Computed values

Calculations on Pt5Ni3 in Cmmm (spins alternating (100) planes) with GGA-PBEsol yield a density of 17.86 g/cm³ and a mean distance to the nearest neighbour of 2.611 Å.